DFT results

Q: What does PBEsol give for tetragonal Ti4CoPd (space group No. 123)?
A: The average volume per atom is 14.6 Å³/atom.

Task: estimate the PBEsol result for tetragonal CaPtPd2 (space group No. 123).
Answer: heat of formation -0.50 eV per atom

Task: estimate the PBEsol result for tetragonal Sr2ErPt4Si3 (space group No. 115) (-2% equibiaxial strain in (001)) (remark: doubtful).
Answer: mean density of states in a window of roughly ±0.2 eV centred on EF 0.968 states/eV per atom, spin polarisation in the vicinity of the Fermi level -52.19 % and total energy per atom referenced to zero strain -18.77 meV atom⁻¹

Task: estimate the AK13 result for triclinic C14H4S12 (space group No. 2).
Answer: computed electronic band gap 1.80 eV

Task: estimate the PBEsol result for orthorhombic Co6In5Al (space group No. 65).
Answer: average volume per atom 14.0 Å³/atom

Task: estimate the HSE06 result for orthorhombic Ni5CoPd3Pt (space group No. 25) (remark: doubtful: the cell isn't fully relaxed).
Answer: heat of formation -0.21 eV per atom

Task: estimate the GW (G0W0@PBE) result for triclinic C10H10Cl2ZnN6O2 (space group No. 2) (using the C10H10Cl2HgN6O2 cell parameters).
Answer: computed electronic band gap 5.14 eV

Task: estimate the HSE06+D3(BJ) result for monoclinic C6H6N2OS2 (space group No. 4).
Answer: computed minimum direct band gap 2.700 eV

Q: What does r2SCAN give for rhombohedral WB2 (space group No. 166)?
A: The mean density of states in a window of roughly ±0.2 eV centred on EF is 0.127 states/eV per atom, the Hill shear modulus is 259.5 GPa, the Young's modulus (Voigt–Reuss–Hill average) is 613.5 GPa, the C11 is 581.5 GPa, the C12 is 176.0 GPa and the C13 is 118.6 GPa.

Q: What does rev-vdW-DF2 give for trigonal ZrVS2Se2 (space group No. 164) (+1% equibiaxial strain in (0001))?
A: The unit cell dimension a is 3.563 Å, the c lattice constant is 11.72 Å, the crystal density is 4.692 g/cm^3, the mean nearest-neighbour distance is 2.541 Å, the shortest center-to-vertex distance in the Zr coordination polyhedron is 2.550 Å and the d_max from Zr to its first coordination shell is 2.550 Å.

In experiments on MoC (hexagonal), the Poisson's ratio is 0.204. In experiments on MoC (phase not stated), the Debye temperature is 620 K.
Task: estimate the PET-OMat-S (machine-learned potential) result for hexagonal MoC (space group No. 194).
Answer: Hill shear modulus 219.6 GPa, Young's modulus (Voigt–Reuss–Hill average) 541.1 GPa, isotropic Poisson ratio (VRH) 0.232, speed of sound (longitudinal, polycrystalline) 8.584 km/s, polycrystalline shear wave velocity 5.071 km/s and elastic Debye temperature θD 764.0 K

Q: What does EAM (force field) give for Co3Pt5 (space group P4/mmm)?
A: The C44 is 99.18 GPa, the isotropic Poisson ratio (VRH) is 0.370, the speed of sound (longitudinal, polycrystalline) is 4.415 km/s, the polycrystalline shear wave velocity is 2.007 km/s and the elastic Debye temperature θD is 283.5 K.